Simulation summary

crystal, symmetry, theory, result
Sn2InSc2, P4/mbm, r2SCAN, unscreened plasma energy of the conduction electrons 3.37 eV; lowest unscreened intraband plasma energy over electric-field directions 2.98 eV; energy of the lowest-lying plasmon 13.52 eV; solar-weighted absorptance of an optically thick sample 42 %; luminous transmittance of a 10 nm thick film 17 %; spectral width of the hyperbolic regime 0.00 eV
CrBaS3, Pnma, r2SCAN, formation energy -1.45 eV per atom
Ga2InSc8, Immm, r2SCAN, largest magnetic moment from the spin density integrated over an atomic sphere 0.56 μB
Pd2YP2, P4/nmm, r2SCAN, ρλ figure of merit along the worst transport axis 48.3 ×10⁻¹⁶ Ω m²